optB88-vdW//rev-vdW-DF2 gives monoclinic Cl₅W (No. 12) (remark: open d shells are described poorly without a U; only collinear orders in a small cell were searched) a net magnetic moment per formula unit of 0.66 μB and a largest atomic moment of 0.69 μB.